DFT results

crystal & symmetry & case & theory & remark & result \\
\hline
RaAs2O6 & P-31m & (10-11) facet, 10.4 Å film & optB86b-vdW & - & EA 3.6 eV \\
manganese(II) pyroarsenate (Mn2As2O7) & C2/m & - & DFT-HSE06 & not the ground state & calculated band gap 2.9 eV \\